Calculated properties

| Crystal | Symmetry | Method | Remark | Result |
|---|---|---|---|---|
| tetragonal CaB2S4 | I4/m, No. 87 | PET-OMAD-S (machine-learned potential) | - | mean atomic volume 17.9 A^3/atom |
| rhombohedral In2Si5 | R-3m, No. 166 | WC | doubtful: it includes the strain energy of another functional's geometry | ΔH_f 0.34 eV/atom |